DFT results

compound	system	theory	remark	¹¹⁵In quadrupole coupling C_Q (eQV_zz/h) [MHz]	ηQ
indium zinc oxide (amorphous, 5 In per 1 Zn)	In atom (bonded to 5 O; 3.01 Å from the defect) at interstitial H (charge +1; as a hydroxyl; nearest metals Zn at 2.5 Å, In at 2.6 Å, In at 2.6 Å, In at 3.0 Å and Zn at 3.2 Å)	DFT-r2SCAN	such values missed their lab check, which had only other elements; a learned potential made the glass	-80	0.43